[rev-vdW-DF2//r²SCAN+rVV10] bare Ru(0001), reaction Ru(tmm)(CO)3 → Ru(tmm)(CO)2* + CO* (Ru(tmm)(CO)3 = tricarbonyl(trimethylenemethane)ruthenium) at a full inhibitor layer of butylsilane (bound by SiH3(nBu) → SiC4H10* + H2; 6.3 per nm²), less one molecule per cell,, 1.57 nm² cell (remark: not checked against measurements; a higher saddle may lie on the way; a spectator ligand has slipped on or left its metal; from a constrained structure, not a true saddle; other bonds change too; the inhibitors move aside, over an unknown barrier; the reference layer relaxed to a lower form): apparent activation energy relative to the separated reactants = 2.64 eV, activation barrier relative to the adsorbed state = 3.01 eV, TS energy on the inhibited surface relative to that on the uninhibited surface, each at its best site = 5.97 eV